{"formula": "CaP4", "sg": "P21/c", "case": "(010) surface, 5.2 Å film", "xc": "vdW-DF3-opt2", "ionization energy [eV]": 5.29}
{"formula": "YSc2N3", "sg": "P4/nmm", "case": "(100) surface, 9.8 Å film", "xc": "r²SCAN", "ionization energy [eV]": 3.14}
{"formula": "SrAg2Te2", "sg": "P-3m1", "case": "(10-11) surface, 14.2 Å film", "xc": "LDA", "ionization energy [eV]": 4.35}
{"formula": "BeCu₂I₄", "sg": "#121", "case": "(101) surface, 5.3 Å thin film", "xc": "SG4", "ionization energy [eV]": 5.21}
{"formula": "scheelite-type CaMoO4", "sg": "I41/a", "case": "(001) surface, 8.5 Å film", "xc": "HSE06@PBE", "ionization energy [eV]": 8.58}
{"formula": "Si₂GeN₄", "sg": "#11", "case": "(010) surface, 7.4 Å thin film", "xc": "rSCAN", "ionization energy [eV]": 6.08}
{"formula": "InSbGeTe₄", "sg": "#160", "case": "freestanding sheet, number of layers: 2", "xc": "r2SCAN+rVV10", "remark": "doubtful", "ionization energy [eV]": 4.47}
{"formula": "Na5HCl4", "sg": "I4/mmm", "case": "(100) surface, 5.9 Å film", "xc": "WC", "ionization energy [eV]": 4.39}
{"formula": "AlGeTe3", "case": "sheet", "xc": "r²SCAN", "ionization energy [eV]": 5.56}
{"formula": "ordered Hf₀.₇₅Zr₀.₂₅Se₀.₂₅Te₁.₇₅", "case": "freestanding sheet", "xc": "r2SCAN+rVV10", "ionization energy [eV]": 4.88}
{"formula": "ordered Ge₀.₅Si₀.₅O₂", "sg": "#113", "case": "(001) surface, 16.8 Å thin film", "xc": "r²SCAN", "ionization energy [eV]": 6.63}
{"formula": "SrHF", "sg": "#129", "case": "(100) surface, 14.3 Å thin film", "xc": "GGA-PBEsol", "ionization energy [eV]": 3.84}
{"formula": "SnSSe", "sg": "C2/m", "case": "sheet, 1 layer", "xc": "PBEsol+D3(BJ)", "ionization energy [eV]": 6.10}
{"formula": "Hf₂TiS₄Se₂", "case": "neutral antisite Se on the S sublattice (Se(S)) (next to 2 Hf and 1 Ti) in a sheet, calculated in a cell of 27 atoms", "xc": "TPSS", "ionization energy [eV]": 5.82}
{"formula": "MnRhCl6", "sg": "C2", "case": "sheet, 1 layer", "xc": "r²SCAN", "ionization energy [eV]": 6.86}
{"formula": "Bi2Sb4STe8", "sg": "Cm", "case": "sheet, 1 layer", "xc": "HSE06+D3", "ionization energy [eV]": 5.32}